Computed values

| Compound | Case | Method | Minimum F-Cu distance between adsorbate F and surface Cu [Å] |
|---|---|---|---|
| MoF6 adsorbed on bare Cu(100) | coverage 0.99 per nm², intact | vdW-DF2 | 2.12 |